Calculated properties

ScBi2KRb2S6 (P-3m1) was studied in DFT-HSE06, where its highest Γ-point phonon frequency without LO–TO splitting (HSE06) equals 329 cm^-1, its HSE06 integrated intensity of the strongest infrared band equals 2852 km/mol per formula unit, its ΣI_IR/V (all modes, HSE06) equals 20.35 km/mol per Å³, its HSE06 IR intensity ratio I_max/ΣI equals 44 % and its ν (strongest IR line, HSE06) equals 127 cm^-1.